Within DFT-PBEsol, silicon at the nitrogen position in nitratine (NaNO3) (No. 167) (1/6 substitution) is found to have a net spin magnetisation per cell of 0.999 μ_B and a largest on-site spin moment of 0.171 μ_B.
A neutral W vacancy in W2MoCrN4 (P-3m1) (32-atom cell) was studied in r2SCAN+rVV10 (remark: doubtful: the cells may be in different spin or electronic states, so their differences needn't come from the stated change), where its net spin magnetisation per cell equals 11.67 μ_B.
Within DFT-PBEsol, S substituting for F (1-fold site) in TlAlF4 (I4/mcm) (1 in 16) (remark: doubtful) is found to have a net spin magnetisation per cell of 1 μ_B.
Zinc at the sodium position in NaLiNb2O6 (No. 146) (1/4 substitution) was studied in DFT-PBEsol (remark: doubtful), where its net spin magnetisation per cell equals 0.323 μ_B and its largest on-site spin moment equals 0.066 μ_B.